Relaxed structures from a DFT study of C on Si's site near the interface of nitrided SiO2 on 4H-SiC(11-20)

They can include metastable forms and reference structures, such as a clean host or a free molecule. Learned potentials proposed many of the starting structures, and made any amorphous part.

A periodic cell (C69H4N12O60Si106, charge +2), relaxed in r2SCAN:
251
Lattice="10.6618 0 0 0 10.0772 0 0.2082 1.0451 27.3764" pbc="T T T"
Si 2.621 0.179 0.581
C 2.709 2.14 0.556
Si 0.933 2.886 0.619
Si 8.007 0.41 0.711
Si 9.932 5.4 0.663
Si 6.185 7.827 0.697
C 6.289 9.701 0.698
Si 6.252 2.864 0.766
Si 4.571 5.3 0.763
Si 0.923 7.852 0.76
N 7.836 2.161 0.909
N 0.856 4.649 0.857
N 6.192 4.616 0.899
N 4.612 7.048 0.911
N 9.998 7.146 0.902
N 0.994 9.614 0.855
C 0.027 2.136 2.132
C 8.922 4.677 2.122
C 3.603 9.668 2.128
Si 0.063 0.247 2.163
Si 5.364 0.273 2.19
C 5.334 2.156 2.242
Si 3.565 2.753 2.186
Si 8.896 2.788 2.164
C 3.569 4.65 2.219
Si 1.804 5.285 2.192
Si 7.149 5.298 2.185
C 1.859 7.162 2.222
C 7.19 7.182 2.152
Si 3.633 7.764 2.201
Si 8.967 7.81 2.173
C 8.948 9.71 2.157
Si 2.712 0.225 3.705
Si 8.06 0.257 3.727
C 2.684 2.124 3.725
C 8.052 2.158 3.749
Si 0.903 2.759 3.711
Si 9.806 5.293 3.713
Si 6.289 7.807 3.726
C 0.926 9.693 3.744
C 6.273 9.698 3.727
Si 6.256 2.775 3.752
C 0.922 4.649 3.75
C 6.274 4.667 3.758
Si 4.479 5.283 3.752
C 4.505 7.182 3.769
C 9.818 7.19 3.752
Si 0.949 7.802 3.753
Si 0.056 0.245 5.284
Si 5.387 0.246 5.27
C 0.043 2.137 5.279
C 5.373 2.139 5.288
Si 3.587 2.756 5.268
Si 8.927 2.768 5.279
C 3.597 4.645 5.292
C 8.933 4.655 5.274
Si 1.815 5.279 5.28
Si 7.152 5.291 5.281
C 1.832 7.174 5.294
C 7.166 7.182 5.275
Si 3.614 7.802 5.293
Si 8.944 7.806 5.287
C 3.604 9.69 5.267
C 8.937 9.693 5.279
C 2.713 2.135 6.824
C 8.044 2.139 6.828
Si 0.934 2.761 6.815
Si 6.262 2.765 6.817
C 0.939 4.647 6.828
C 6.272 4.652 6.827
Si 4.489 5.28 6.823
Si 9.824 5.283 6.811
C 4.498 7.175 6.836
C 9.831 7.175 6.829
Si 0.948 7.8 6.832
Si 6.278 7.802 6.814
C 0.941 9.687 6.832
C 6.271 9.689 6.813
Si 2.72 10.321 6.82
Si 8.05 10.324 6.82
C 7.169 7.173 8.348
C 5.38 2.136 8.354
C 10.716 2.132 8.366
Si 3.601 2.76 8.365
Si 8.937 2.759 8.36
C 3.609 4.648 8.366
C 8.941 4.646 8.358
Si 1.83 5.277 8.361
Si 7.161 5.281 8.356
C 1.837 7.172 8.368
Si 3.612 7.799 8.377
Si 8.948 7.795 8.368
C 3.608 9.687 8.365
C 8.947 9.681 8.36
Si 5.385 10.323 8.352
Si 10.724 10.318 8.383
C 2.72 2.133 9.919
C 8.047 2.129 9.901
Si 0.939 2.75 9.91
Si 6.267 2.759 9.886
C 0.949 4.641 9.902
C 6.277 4.646 9.897
Si 4.499 5.279 9.901
Si 9.833 5.27 9.893
C 4.501 7.175 9.919
C 9.848 7.165 9.909
Si 0.963 7.795 9.917
Si 6.279 7.798 9.88
C 0.953 9.682 9.93
C 6.277 9.683 9.879
Si 2.731 10.316 9.925
Si 8.052 10.318 9.902
C 5.39 2.139 11.419
Si 8.928 2.736 11.449
C 8.933 4.633 11.43
C 3.631 4.658 11.444
Si 1.843 5.268 11.435
Si 7.155 5.273 11.431
C 7.183 7.168 11.391
Si 8.948 7.792 11.429
C 8.963 9.672 11.429
Si 5.407 10.316 11.424
C 10.718 2.124 11.453
Si 3.602 2.762 11.463
C 1.829 7.174 11.461
Si 3.64 7.794 11.484
C 3.615 9.687 11.47
Si 10.732 10.305 11.5
C 6.322 9.679 12.949
C 2.691 2.14 13.044
C 8.026 2.138 12.998
Si 0.92 2.72 13.026
Si 6.261 2.76 12.971
C 0.952 4.63 12.977
C 6.277 4.65 13.013
Si 9.848 5.197 12.951
Si 4.496 5.285 13.012
C 4.61 7.167 13.049
C 9.8 7.165 13.038
Si 6.393 7.795 12.957
Si 2.722 10.334 13.033
Si 8.086 10.329 13.024
Si 0.983 7.788 13.05
C 0.951 9.667 13.089
N 7.553 7.048 14.179
C 8.925 7.269 14.236
N 5.253 2.13 14.254
N 3.507 4.616 14.317
N 2.043 7.1 14.265
N 9.054 9.741 14.284
N 10.646 2.04 14.354
Si 1.907 5.365 14.424
Si 5.381 10.445 14.389
Si 9.018 2.686 14.518
Si 3.668 2.861 14.489
C 9.004 4.566 14.528
Si 7.264 5.277 14.48
Si 3.626 7.819 14.511
C 3.675 9.683 14.498
Si 10.611 10.355 14.605
O 9.497 7.009 15.403
H 3.182 10.039 15.414
O 6.396 10.078 15.573
O 0.909 5.16 15.72
H 8.42 2.16 15.763
O 6.454 4.956 15.816
Si 9.965 5.423 15.867
O 4.238 7.308 15.915
O 3.174 2.508 16.006
O 0.469 9.884 16.094
O 4.161 4.676 17.125
Si 6.426 10.013 17.169
Si 5.738 5.05 17.259
Si 3.345 3.313 17.433
O 9.506 5.204 17.381
Si 4.656 7.599 17.456
O 5.159 9.122 17.615
O 7.807 9.354 17.602
O 6.407 1.426 17.734
Si 0.546 9.975 17.737
O 5.852 6.561 17.796
O 0.376 1.452 18.104
O 1.896 3.577 18.056
O 6.426 3.989 18.245
O 1.977 9.46 18.284
O 3.415 7.34 18.447
O 4.228 2.505 18.527
O 10.1 9.136 18.583
Si 5.842 2.555 18.718
Si 0.917 2.679 18.989
Si 9.855 5.074 18.974
Si 8.547 9.291 19.033
O 10.277 3.564 19.346
O 0.432 6.064 19.311
Si 2.755 8.511 19.352
O 7.883 8.04 19.805
O 8.601 5.517 19.895
O 8.289 10.6 19.958
O 3.981 9.283 20.057
O 6.325 2.319 20.218
O 1.759 2.192 20.271
O 1.79 7.916 20.506
Si 0.659 6.798 20.747
Si 8.424 6.881 20.78
Si 7.219 1.203 20.979
O 9.897 7.411 21.234
Si 4.565 9.79 21.472
O 6.151 10.152 21.468
Si 2.334 1.843 21.728
O 3.734 1.057 21.777
O 1.032 5.711 21.893
O 7.458 6.635 22.039
O 8.056 1.964 22.139
O 1.177 0.966 22.461
O 2.636 3.169 22.612
O 9.677 4.121 22.638
O 4.286 8.62 22.553
O 6.995 4.225 22.944
Si 8.321 3.287 23.043
Si 0.176 5.157 23.157
Si 6.826 5.802 23.291
O 5.292 6.319 23.552
Si 4.933 7.896 23.838
O 10.174 6.369 23.97
O 6.387 8.545 24.057
Si 1.018 10.843 24.056
Si 2.305 3.392 24.177
O 1.195 4.545 24.246
O 10.13 10.725 24.434
O 1.896 9.584 24.524
O 8.585 2.804 24.578
O 7.674 5.995 24.672
O 1.648 2.056 24.813
O 7.556 10.536 25.036
O 3.592 3.749 25.076
Si 9.086 6.666 25.1
O 4.009 8.224 25.146
O 8.885 8.268 25.054
Si 8.895 1.345 25.186
Si 7.43 8.944 25.191
Si 2.844 9.172 25.758
Si 4.03 4.002 26.598
O 9.52 6.129 26.576
O 6.903 8.402 26.623
O 3.384 10.492 26.616
O 9.175 1.332 26.782
O 5.581 3.483 26.826
H 0.387 3.622 26.77
O 4.092 5.629 26.843
O 1.887 8.37 26.801
H 5.963 11.09 27.178

A periodic cell (C69H4N12O60Si106, charge +3, net moment 1 μB), relaxed in r2SCAN:
251
Lattice="10.6618 0 0 0 10.0772 0 0.2082 1.0451 27.3764" pbc="T T T"
C 2.721 2.138 0.55
Si 2.635 0.18 0.564
Si 0.942 2.883 0.611
Si 8.02 0.41 0.7
Si 9.94 5.397 0.652
Si 0.935 7.846 0.747
Si 6.197 7.827 0.684
C 6.301 9.701 0.692
Si 6.263 2.865 0.756
Si 4.581 5.3 0.752
N 7.844 2.159 0.908
N 0.864 4.644 0.855
N 6.202 4.615 0.896
N 4.625 7.047 0.909
N 10.012 7.143 0.901
N 1.011 9.609 0.86
C 0.037 2.133 2.129
C 8.934 4.676 2.12
C 7.201 7.181 2.148
C 3.612 9.667 2.126
Si 0.072 0.247 2.158
Si 5.375 0.274 2.179
C 5.344 2.155 2.237
Si 3.57 2.752 2.177
Si 8.901 2.787 2.159
C 3.581 4.649 2.214
Si 1.81 5.282 2.186
Si 7.158 5.298 2.179
C 1.87 7.16 2.22
Si 3.643 7.763 2.189
Si 8.979 7.81 2.166
C 8.958 9.708 2.155
Si 2.721 0.225 3.698
Si 8.07 0.257 3.722
C 2.694 2.122 3.72
C 8.061 2.157 3.747
Si 0.905 2.758 3.709
Si 6.257 2.776 3.75
C 0.933 4.647 3.748
Si 4.482 5.283 3.748
Si 9.81 5.292 3.711
Si 0.958 7.799 3.747
Si 6.299 7.807 3.717
C 0.936 9.689 3.746
C 6.28 9.697 3.724
C 6.285 4.667 3.756
C 4.513 7.179 3.766
C 9.826 7.187 3.751
Si 0.062 0.244 5.282
Si 5.395 0.246 5.267
C 0.049 2.136 5.276
C 5.379 2.138 5.287
Si 3.586 2.757 5.268
Si 8.926 2.769 5.283
C 3.606 4.644 5.29
C 8.941 4.655 5.273
Si 1.816 5.278 5.282
Si 7.153 5.292 5.283
C 1.836 7.172 5.296
C 7.169 7.181 5.274
Si 3.62 7.803 5.287
Si 8.951 7.807 5.284
C 3.609 9.689 5.268
C 8.939 9.693 5.28
C 2.714 2.134 6.821
C 8.048 2.139 6.829
Si 0.929 2.762 6.82
Si 6.26 2.767 6.821
C 0.942 4.647 6.829
C 6.275 4.652 6.827
Si 4.486 5.281 6.827
Si 9.82 5.286 6.818
C 4.499 7.175 6.837
C 9.83 7.176 6.832
Si 0.95 7.801 6.832
Si 6.28 7.805 6.812
C 0.942 9.686 6.837
C 6.272 9.69 6.815
Si 2.722 10.32 6.82
Si 8.055 10.324 6.822
C 5.378 2.137 8.355
C 10.714 2.134 8.366
Si 3.596 2.762 8.371
Si 8.931 2.762 8.368
C 3.607 4.649 8.367
C 8.939 4.649 8.361
Si 1.824 5.28 8.369
Si 7.156 5.284 8.364
C 1.832 7.174 8.373
C 7.164 7.175 8.351
Si 3.609 7.802 8.377
Si 8.945 7.799 8.37
C 3.605 9.69 8.369
C 8.942 9.685 8.367
Si 5.384 10.323 8.355
Si 10.722 10.319 8.385
C 2.713 2.136 9.919
C 8.043 2.132 9.904
Si 0.932 2.755 9.915
Si 6.261 2.761 9.894
C 0.941 4.644 9.905
C 6.27 4.649 9.899
Si 4.491 5.282 9.908
Si 9.826 5.276 9.902
C 4.493 7.178 9.922
C 9.84 7.169 9.915
Si 0.955 7.8 9.92
Si 6.271 7.803 9.883
C 0.946 9.686 9.937
C 6.272 9.688 9.885
Si 2.723 10.317 9.927
Si 8.05 10.319 9.904
C 5.38 2.142 11.421
C 8.922 4.638 11.435
C 3.619 4.662 11.446
Si 1.832 5.274 11.442
Si 7.144 5.278 11.438
C 7.173 7.173 11.394
Si 8.936 7.797 11.432
C 8.952 9.68 11.447
Si 5.392 10.317 11.427
C 10.708 2.13 11.455
Si 8.921 2.743 11.454
Si 3.593 2.765 11.469
C 1.817 7.18 11.467
Si 3.628 7.799 11.488
C 3.605 9.691 11.475
Si 10.725 10.31 11.499
C 2.681 2.145 13.046
C 8.012 2.144 13.001
Si 0.915 2.731 13.025
Si 6.248 2.767 12.977
C 0.941 4.636 12.98
C 6.263 4.654 13.016
Si 9.837 5.194 12.959
Si 4.484 5.29 13.018
C 4.597 7.171 13.049
C 9.784 7.168 13.044
Si 6.379 7.796 12.959
C 6.306 9.684 12.955
Si 2.715 10.337 13.038
Si 8.053 10.346 12.983
Si 0.972 7.79 13.061
C 0.936 9.674 13.103
N 7.539 7.041 14.18
C 8.908 7.235 14.236
N 5.24 2.135 14.257
N 3.494 4.62 14.319
N 2.032 7.105 14.272
N 9.065 9.743 14.259
N 10.637 2.053 14.352
Si 1.896 5.37 14.433
Si 5.374 10.449 14.399
Si 9.006 2.692 14.523
Si 3.658 2.866 14.499
C 8.99 4.564 14.535
Si 7.245 5.27 14.491
Si 3.617 7.822 14.517
C 3.667 9.688 14.507
Si 10.648 10.384 14.615
O 9.479 6.995 15.403
H 3.17 10.041 15.422
O 6.423 10.097 15.564
O 0.897 5.157 15.723
H 8.421 2.141 15.764
O 6.439 4.944 15.823
Si 9.954 5.411 15.881
O 4.239 7.3 15.907
O 3.161 2.51 16.01
O 0.447 9.897 16.103
O 4.151 4.676 17.129
Si 6.429 10.019 17.167
Si 5.727 5.049 17.272
Si 3.336 3.314 17.443
O 9.494 5.19 17.39
Si 4.654 7.601 17.451
O 5.155 9.127 17.587
O 7.808 9.356 17.599
O 6.401 1.43 17.734
O 5.848 6.564 17.794
Si 0.54 9.982 17.756
O 0.362 1.459 18.108
O 1.885 3.579 18.058
O 6.416 3.99 18.257
O 1.976 9.471 18.284
O 3.407 7.346 18.433
O 4.221 2.503 18.531
O 10.097 9.132 18.587
Si 5.834 2.554 18.727
Si 0.91 2.682 18.997
Si 9.848 5.071 18.986
Si 8.542 9.29 19.037
O 0.424 6.067 19.308
Si 2.755 8.514 19.349
O 10.273 3.564 19.363
O 7.878 8.04 19.806
O 8.593 5.517 19.903
O 3.989 9.276 20.049
O 8.287 10.602 19.955
O 6.319 2.314 20.225
O 1.763 2.184 20.266
O 1.788 7.919 20.5
Si 0.658 6.801 20.744
Si 8.422 6.884 20.784
Si 7.219 1.199 20.982
O 9.897 7.413 21.236
Si 4.57 9.782 21.467
O 6.156 10.143 21.469
Si 2.34 1.836 21.721
O 3.737 1.047 21.774
O 1.035 5.711 21.887
O 7.46 6.637 22.046
O 8.059 1.956 22.142
O 1.18 0.963 22.457
O 4.289 8.611 22.549
O 2.643 3.164 22.604
O 9.683 4.115 22.635
O 7.001 4.219 22.946
Si 8.328 3.283 23.039
Si 0.183 5.152 23.149
Si 6.83 5.795 23.291
O 5.297 6.312 23.558
Si 4.942 7.89 23.829
O 10.183 6.362 23.969
Si 1.026 10.84 24.049
O 6.395 8.544 24.052
Si 2.31 3.386 24.166
O 1.201 4.539 24.241
O 10.14 10.715 24.436
O 1.903 9.579 24.52
O 8.595 2.801 24.578
O 7.677 5.99 24.675
O 1.659 2.05 24.811
O 7.566 10.532 25.048
O 3.599 3.744 25.068
Si 9.091 6.661 25.09
O 4.024 8.22 25.145
O 8.896 8.263 25.054
Si 8.906 1.342 25.18
Si 7.44 8.939 25.18
Si 2.857 9.166 25.743
Si 4.042 4.002 26.581
O 9.525 6.125 26.573
O 6.914 8.396 26.618
O 3.396 10.486 26.612
O 9.193 1.332 26.781
O 5.59 3.481 26.821
H 0.393 3.614 26.765
O 4.099 5.628 26.839
O 1.904 8.366 26.797
H 5.983 11.086 27.166

A periodic cell (C69H4N12O60Si106, charge +4), relaxed in r2SCAN:
251
Lattice="10.6618 0 0 0 10.0772 0 0.2082 1.0451 27.3764" pbc="T T T"
Si 2.639 0.184 0.55
C 2.726 2.139 0.545
Si 0.942 2.882 0.604
Si 9.94 5.395 0.644
Si 8.024 0.413 0.692
Si 6.265 2.868 0.746
Si 4.582 5.301 0.744
Si 0.937 7.843 0.738
Si 6.201 7.829 0.675
C 6.303 9.703 0.688
N 7.845 2.16 0.909
N 0.865 4.643 0.856
N 6.203 4.617 0.895
N 4.63 7.049 0.911
N 10.016 7.142 0.904
N 1.017 9.606 0.867
C 0.04 2.133 2.129
C 8.938 4.676 2.12
C 7.2 7.181 2.147
C 3.612 9.667 2.128
Si 0.07 0.251 2.154
Si 5.377 0.279 2.172
C 5.348 2.157 2.234
Si 3.568 2.754 2.17
Si 8.899 2.789 2.158
C 3.584 4.65 2.211
Si 1.808 5.28 2.186
Si 7.158 5.3 2.176
C 1.871 7.159 2.224
Si 3.644 7.766 2.182
Si 8.98 7.811 2.162
C 8.957 9.707 2.156
Si 2.719 0.229 3.694
Si 8.066 0.26 3.718
C 2.694 2.124 3.717
C 8.06 2.158 3.747
Si 0.903 2.76 3.71
Si 6.254 2.779 3.748
C 0.934 4.647 3.75
Si 4.48 5.283 3.746
Si 9.809 5.292 3.711
Si 0.955 7.8 3.745
Si 6.298 7.809 3.712
C 0.935 9.689 3.748
C 6.276 9.698 3.723
C 6.286 4.669 3.755
C 4.511 7.18 3.767
C 9.824 7.187 3.751
Si 0.054 0.249 5.28
Si 5.389 0.25 5.263
C 0.045 2.138 5.276
C 5.376 2.141 5.284
Si 3.584 2.76 5.267
Si 8.923 2.772 5.283
C 3.604 4.647 5.288
C 8.938 4.657 5.274
Si 1.814 5.278 5.284
Si 7.15 5.294 5.283
C 1.834 7.174 5.297
C 7.165 7.183 5.274
Si 3.614 7.807 5.285
Si 8.945 7.809 5.281
C 3.605 9.692 5.269
C 8.935 9.694 5.281
C 2.709 2.139 6.82
C 8.041 2.143 6.828
Si 0.926 2.766 6.821
Si 6.257 2.77 6.819
C 0.937 4.65 6.83
C 6.27 4.655 6.826
Si 4.484 5.283 6.827
Si 9.818 5.287 6.818
C 4.495 7.178 6.837
C 9.826 7.177 6.831
Si 0.943 7.805 6.83
Si 6.275 7.809 6.809
C 0.937 9.69 6.835
C 6.266 9.693 6.813
Si 2.714 10.327 6.818
Si 8.045 10.33 6.819
C 7.16 7.177 8.349
C 5.372 2.141 8.352
C 10.708 2.138 8.367
Si 3.592 2.767 8.369
Si 8.927 2.764 8.366
C 3.602 4.653 8.366
C 8.934 4.651 8.361
Si 1.82 5.282 8.369
Si 7.152 5.286 8.362
C 1.828 7.177 8.372
Si 3.604 7.807 8.377
Si 8.94 7.801 8.368
C 3.598 9.693 8.368
C 8.939 9.686 8.363
Si 5.377 10.33 8.352
Si 10.715 10.327 8.384
C 2.71 2.14 9.92
C 8.037 2.135 9.904
Si 0.927 2.759 9.917
Si 6.255 2.766 9.89
C 0.939 4.648 9.906
C 6.267 4.651 9.898
Si 4.487 5.285 9.907
Si 9.821 5.276 9.901
C 4.49 7.181 9.921
C 9.837 7.17 9.911
Si 0.952 7.803 9.922
Si 6.269 7.804 9.881
C 0.941 9.689 9.933
C 6.264 9.689 9.88
Si 2.722 10.327 9.929
Si 8.04 10.326 9.905
C 5.378 2.144 11.419
C 8.923 4.639 11.435
C 3.618 4.665 11.446
Si 1.829 5.276 11.445
Si 7.141 5.278 11.439
C 7.171 7.172 11.393
Si 8.937 7.792 11.436
C 8.959 9.673 11.427
Si 5.396 10.324 11.43
C 10.708 2.133 11.459
Si 8.915 2.746 11.454
Si 3.588 2.772 11.472
C 1.816 7.181 11.465
Si 3.628 7.799 11.491
C 3.597 9.692 11.478
Si 10.725 10.319 11.51
C 6.313 9.681 12.949
C 2.684 2.149 13.049
C 8.015 2.147 13.002
Si 0.912 2.735 13.036
Si 6.245 2.771 12.978
C 0.943 4.638 12.984
C 6.265 4.656 13.016
Si 9.835 5.197 12.965
Si 4.483 5.293 13.022
C 4.596 7.174 13.048
C 9.787 7.166 13.042
Si 6.383 7.794 12.965
Si 8.068 10.351 13.026
Si 0.969 7.789 13.063
C 0.93 9.672 13.094
Si 2.718 10.348 13.051
N 7.541 7.046 14.18
C 8.912 7.25 14.241
N 5.24 2.136 14.254
N 3.493 4.622 14.319
N 2.033 7.108 14.27
N 9.073 9.751 14.258
N 10.64 2.054 14.36
Si 1.894 5.375 14.443
Si 5.381 10.454 14.407
Si 9.008 2.696 14.533
Si 3.659 2.87 14.513
C 8.991 4.569 14.539
Si 7.246 5.276 14.499
Si 3.619 7.822 14.523
C 3.67 9.69 14.508
Si 10.623 10.381 14.639
O 9.482 7.006 15.402
H 3.192 10.042 15.434
O 6.422 10.09 15.565
O 0.895 5.164 15.727
H 8.415 2.137 15.767
O 6.432 4.944 15.821
Si 9.952 5.419 15.892
O 4.246 7.298 15.904
O 3.165 2.508 16.016
O 0.467 9.886 16.104
O 4.152 4.673 17.126
Si 6.431 10.015 17.176
Si 5.727 5.046 17.278
O 9.485 5.196 17.393
Si 3.336 3.314 17.456
Si 4.654 7.598 17.456
O 5.151 9.126 17.58
O 7.808 9.351 17.604
O 6.397 1.431 17.727
O 5.85 6.563 17.793
Si 0.547 9.976 17.763
O 0.361 1.456 18.096
O 1.88 3.577 18.056
O 6.42 3.986 18.254
O 1.983 9.472 18.292
O 3.4 7.34 18.423
O 4.223 2.504 18.54
O 10.1 9.124 18.584
Si 5.838 2.551 18.732
Si 0.903 2.677 18.993
Si 9.842 5.067 18.993
Si 8.547 9.285 19.041
O 0.421 6.059 19.31
O 10.262 3.556 19.353
Si 2.758 8.504 19.353
O 7.881 8.035 19.809
O 8.588 5.512 19.908
O 4.004 9.252 20.048
O 8.294 10.598 19.956
O 6.328 2.309 20.225
O 1.754 2.179 20.261
O 1.79 7.911 20.501
Si 0.659 6.793 20.746
Si 8.423 6.879 20.788
Si 7.225 1.192 20.985
O 9.898 7.404 21.24
Si 4.575 9.775 21.463
O 6.161 10.137 21.469
Si 2.341 1.829 21.711
O 3.738 1.04 21.754
O 1.04 5.702 21.887
O 8.062 1.948 22.149
O 7.46 6.635 22.051
O 1.185 0.955 22.453
O 2.646 3.155 22.597
O 9.683 4.111 22.633
O 4.289 8.614 22.556
Si 8.329 3.278 23.039
O 7.002 4.213 22.951
Si 0.186 5.143 23.146
Si 6.83 5.789 23.291
O 5.299 6.308 23.563
Si 4.948 7.887 23.827
O 10.19 6.354 23.971
Si 1.032 10.833 24.043
O 6.4 8.543 24.051
Si 2.312 3.377 24.156
O 1.199 4.524 24.241
O 10.149 10.709 24.44
O 1.905 9.569 24.52
O 8.601 2.799 24.581
O 7.677 5.987 24.677
O 1.673 2.039 24.811
O 3.602 3.742 25.06
Si 9.093 6.655 25.083
O 8.903 8.258 25.057
O 7.574 10.53 25.061
Si 8.915 1.34 25.176
O 4.036 8.215 25.152
Si 7.448 8.935 25.175
Si 2.864 9.159 25.735
Si 4.046 4.005 26.567
O 9.523 6.122 26.573
O 6.921 8.392 26.617
O 3.401 10.481 26.612
O 9.206 1.335 26.784
O 5.593 3.482 26.816
H 0.395 3.609 26.76
O 4.1 5.629 26.835
O 1.915 8.361 26.8
H 5.993 11.086 27.156
